Calculated properties

DFT (PBEsol) gives ordered Sc0.25Ga0.5Al0.25N (Cmmm, #65) a lowest q = 0 optical phonon frequency ν_opt (minus sign if imaginary) of 140.5 cm⁻¹.

PBE+D3(BJ) gives WMoTe4 (Cm) (at 1 GPa) a lowest q = 0 optical phonon frequency ν_opt (minus sign if imaginary) of 72.91 cm⁻¹.

SevenNet-0+D3(BJ) (machine-learned potential) gives MoSSe (P-6m2, #187) ((0001) in-plane biaxial strain of -0.75%) a lowest q = 0 optical phonon frequency ν_opt (minus sign if imaginary) of 19.85 cm⁻¹.

GFN1-xTB (tight binding) predicts that fluorite-type CoSi2 (Fm-3m) (+2% biaxial strain in the (001) plane, other dimensions held) has a lowest q = 0 optical phonon frequency ν_opt (minus sign if imaginary) of 259.3 cm⁻¹.

r²SCAN+rVV10 gives rhombohedral double perovskite Ba2BiTaO6 a lowest q = 0 optical phonon frequency ν_opt (minus sign if imaginary) of 24.28 cm⁻¹.

EAM (force field) predicts that PbCu2 (I4/mmm, #139) has a lowest q = 0 optical phonon frequency ν_opt (minus sign if imaginary) of 73.85 cm⁻¹.

PET-OMat-S (machine-learned potential) gives TaVIr2 (P4/mmm, #123) a lowest q = 0 optical phonon frequency ν_opt (minus sign if imaginary) of 85.40 cm⁻¹.

SevenNet-l3i5 (machine-learned potential) predicts that Al2GeSiO7 (Cm, #8) has a lowest q = 0 optical phonon frequency ν_opt (minus sign if imaginary) of -40.55 cm⁻¹.

DFT (PBE) predicts that MnPdPtCo (P4mm, #99) has a lowest q = 0 optical phonon frequency ν_opt (minus sign if imaginary) of 96.64 cm⁻¹.

Stillinger-Weber (force field) predicts that HgZn3Se2Te2 (P3m1) has a lowest q = 0 optical phonon frequency ν_opt (minus sign if imaginary) of 35.46 cm⁻¹.

DFT (PBEsol) gives Li2SrSnS4 (I-42m, #121) (-1.2% [100] uniaxial strain) a lowest q = 0 optical phonon frequency ν_opt (minus sign if imaginary) of 96.97 cm⁻¹, a ⟨ε_∞⟩ of 5.378 and a mean long-wavelength refractive index of 2.319.

GFN1-xTB (tight binding) predicts that CSi2N4 (P2_1/m, #11) has a lowest q = 0 optical phonon frequency ν_opt (minus sign if imaginary) of 170.0 cm⁻¹.